{"formula": "NpB12", "sg": "Fm-3m", "case": "(001) surface, 11.1 Å film", "xc": "PBEsol+SOC", "remark": "doubtful", "calculated bandgap energy [eV]": 0.00}
{"formula": "Cu₂PtCo", "sg": "No. 99", "case": "(110) surface, 7.5-Å-thick slab", "xc": "PBEsol", "magnetic moment per atom [μ_B/atom]": 0.51}
{"formula": "BaPd3Ge", "sg": "Imma", "case": "Au substituting for Pd (site 2 of 2), 1 in 18", "xc": "HISS", "density of states N(E) averaged over approximately EF ± 0.4 eV [states/eV per atom]": 0.342}
{"formula": "Y2Se3", "sg": "Fddd", "case": "(001) surface, 18.1 Å film", "xc": "HSE06", "surface energy per unit area [J m⁻²]": 0.47}
{"formula": "BiNiLa", "sg": "No. 216", "xc": "PBEsol", "lowest optical-branch frequency at the BZ center (negative for an imaginary mode) [cm⁻¹]": 119.4}
{"formula": "Al₃FeMn₂", "sg": "No. 123", "case": "(110) surface, 8.0-Å-thick slab", "xc": "SevenNet-0 (machine-learned potential)", "surface energy per unit area [J m⁻²]": 1.71}
{"formula": "Sn₂PtFeNb₂", "sg": "No. 122", "case": "neutral Nb_Fe center, simulation box of 24 atoms", "xc": "MS1", "cell spin magnetic moment [μB]": 2.923, "largest local spin magnetic moment μ_spin [μB]": 1.134}
{"formula": "Sn₄TiSe₁₀", "sg": "No. 12", "case": "free-standing 2D crystal, layer number N = 1", "xc": "r2SCAN+D3(BJ)", "energy of cleavage [J m⁻²]": 0.31}
{"formula": "PdMgCa", "case": "(100) surface slab, t ≈ 14 Å, outermost Mg atoms replaced with Sn", "xc": "PBEsol", "mean nearest-neighbour distance [Å]": 2.805, "thickness d from the bottommost to the topmost atom [Å]": 13.88, "substituent–host nearest-neighbor distance in the film [Å]": 2.592}
{"formula": "TiAgAl2", "sg": "I-4m2", "case": "(100) surface, 7.8 Å film", "xc": "MACE-MPA-0 (machine-learned potential)", "surface energy per unit area [J m⁻²]": 1.49}
{"formula": "Ge₃Si₄C₃", "sg": "No. 8", "xc": "PET-MAD-S 1.6 (machine-learned potential)", "average volume per atom [Å3/atom]": 14.2}
{"formula": "Al₂CoFe₄", "sg": "No. 166", "case": "(0001) surface, 11.5-Å-thick slab", "xc": "PBEsol", "work function Φ [eV]": 4.44}
{"formula": "Co₅Ir₃", "sg": "No. 139", "case": "Fe_Co center (next to 8 Co and 4 Ir), 1 of 20 replaced", "xc": "PBEsol", "density of states N(E) averaged over approximately EF ± 0.4 eV [states/eV per atom]": 1.389, "spin polarization around the Fermi energy [%]": -8.42, "cell spin magnetic moment [μB]": 27.78, "largest local spin magnetic moment μ_spin [μB]": 2.641}
{"formula": "La2Cu3Ga", "sg": "Fmmm", "xc": "HSE06", "heat of formation [eV/atom]": -0.32}
{"formula": "Nb₃SiN", "sg": "No. 63", "case": "(110) surface, 12.5-Å-thick slab", "xc": "HSE06", "density of states N(E) averaged over approximately EF ± 0.2 eV [states/eV per atom]": 0.394}
{"formula": "SrTcO3", "sg": "C2/m", "case": "Ga substituting for Tc, 1 in 6", "xc": "PBEsol", "remark": "doubtful: the cell isn't fully relaxed", "substitutional energy [eV]": 1.61}
{"formula": "PtRhW", "sg": "No. 107", "xc": "LDA", "density of states N(E) averaged over approximately EF ± 0.2 eV [states/eV per atom]": 0.745, "Fermi velocity averaged over the Fermi surface [10⁵ m/s]": 5.093}
{"formula": "ordered WGe₀.₅Si₁.₅", "sg": "No. 71", "case": "(010) surface, 11.9-Å-thick slab", "xc": "PBEsol", "work function Φ [eV]": 4.48}
{"formula": "Al₇Ag₂La₂Sr", "sg": "No. 12", "case": "neutral La_Ag center, pure-element reservoirs, 36-atom supercell", "xc": "vdW-DF2", "remark": "doubtful: it includes the strain energy of another functional's geometry", "E_f [eV]": 2.30}
{"formula": "Ba₄Ge₂O", "sg": "No. 11", "case": "Al_Ge center (site 1 of 2), 1 of 8 replaced", "xc": "PBEsol", "substitutional energy [eV]": 1.14}
{"formula": "ordered Mg₀.₅Cd₀.₅Se₀.₅Te₀.₅", "sg": "No. 9", "case": "(010) surface, 8.8-Å-thick slab", "xc": "r2SCAN+D3(BJ)-ATM", "calculated minimum direct band gap [eV]": 2.513}
{"formula": "Ni₃PdGeSi", "sg": "No. 156", "case": "(112̄0) surface, 5.9-Å-thick slab", "xc": "HSEsol", "remark": "doubtful: it includes the strain energy of another functional's geometry", "surface energy per unit area [J m⁻²]": 1.89}
{"formula": "FePt8", "sg": "I4/mmm", "xc": "MACE-MPA-0 (machine-learned potential)", "remark": "without LO-TO splitting", "highest optical phonon frequency at Γ [cm⁻¹]": 187}
{"formula": "Ni₂Pd₂TiHf₂Sb₄", "sg": "No. 1", "case": "Ag_Ni center (site 1 of 2), 1 of 6 replaced", "xc": "r2SCAN+rVV10", "substitutional energy [eV]": 1.55}
{"formula": "ZnCd₂Te₃", "sg": "No. 5", "case": "(100) surface, 20.2-Å-thick slab", "xc": "PET-MAD-S 1.6 (machine-learned potential)", "surface energy per unit area [J m⁻²]": 0.31}
{"formula": "InFe₃", "sg": "No. 194", "xc": "r2SCAN", "a [Å]": 5.496, "lattice parameter c [Å]": 4.320, "density [g/cm3]": 8.298, "mean nearest-neighbour distance [Å]": 2.536}
{"formula": "Al₂Zn₃Pd₂", "sg": "No. 12", "case": "(001) surface, 12.6-Å-thick slab", "xc": "PBEsol", "surface energy per unit area [J m⁻²]": 1.75}
{"formula": "AlIn₅Sb₆", "sg": "No. 156", "case": "neutral V_Sb center (site 2 of 6), pure-element reservoirs, 36-atom supercell", "xc": "r2SCAN", "remark": "doubtful", "E_f [eV]": 2.58}
{"formula": "HfTi7N4", "sg": "Imm2", "case": "neutral N vacancy (site 2 of 3), 36-atom cell, from the pure elements", "xc": "r2SCAN", "E_f [eV]": 4.59}
{"formula": "MgFe4Sn6", "sg": "I-42m", "case": "(001) surface, 9.5 Å film", "xc": "r2SCAN", "surface energy per unit area [J m⁻²]": 0.63}
{"formula": "Ga₃In₄P₇", "sg": "No. 8", "case": "neutral V_In center (site 1 of 4), pure-element reservoirs, 42-atom supercell", "xc": "PBEsol", "E_f [eV]": 3.65}
{"formula": "Pt5NiGeSi2", "sg": "C2", "case": "neutral Pt-on-Ge antisite, 36-atom cell, from the pure elements", "xc": "r2SCAN+SOC", "remark": "doubtful: it includes the strain energy of another functional's geometry", "E_f [eV]": 1.75}